## OsO2 in P42/mnm, at 5 GPa
WC results
density of states within about 0.2 eV of the Fermi energy: 0.449 states/eV per atom

## TiAgIr2 in P4/mmm, on the lattice of TiAgAl2
PBE results
density of states within about 0.2 eV of the Fermi energy: 0.894 states/eV per atom
Fermi velocity averaged over the Fermi surface: 2.783 10⁵ m/s

## hexagonal MoRu in P-6m2
optB88-vdW results
density of states within about 0.2 eV of the Fermi energy: 0.950 states/eV per atom
Fermi velocity averaged over the Fermi surface: 5.004 10⁵ m/s

## tetragonal Al3NiPtCo in P4mm
PBE results
density of states within about 0.2 eV of the Fermi energy: 0.487 states/eV per atom

## trigonal Mo2Nb in P-3m1
r2SCAN results
density of states within about 0.2 eV of the Fermi energy: 0.508 states/eV per atom
Fermi velocity averaged over the Fermi surface: 7.650 10⁵ m/s
isotropic shear modulus μ (Hill approximation): 97.49 GPa
Young's modulus (Voigt–Reuss–Hill average): 257.5 GPa
elastic constant C11: 368.4 GPa
elastic constant C12: 166.4 GPa

## LaAuGe in P63mc, -0.8% uniaxial strain along [0001]
PBEsol results
remark: doubtful
density of states within about 0.2 eV of the Fermi energy: 0.154 states/eV per atom

## TiNi in P4/nmm
PBEsol results
density of states within about 0.2 eV of the Fermi energy: 1.188 states/eV per atom
Fermi velocity averaged over the Fermi surface: 2.274 10⁵ m/s
orientationally averaged unscreened plasma frequency: 3.950 eV
ħω_p,ab: 4.221 eV
c-axis Drude plasma frequency: 3.342 eV
directionally averaged resistivity–mean free path product: 9.203 10⁻¹⁶ Ω m²

## NiAl3 in P-6m2, on the lattice of AgAl3
LDA results
remark: doubtful
density of states within about 0.2 eV of the Fermi energy: 0.587 states/eV per atom
Fermi velocity averaged over the Fermi surface: 5.772 10⁵ m/s